Computed values

- intermetallic HfCo<sub>2</sub>Ga (P6<sub>3</sub>/mmc): PBEsol+DMFT largest lasting moment of a d shell in the paramagnet 0.268 μB, largest instantaneous moment of a d shell 1.430 μB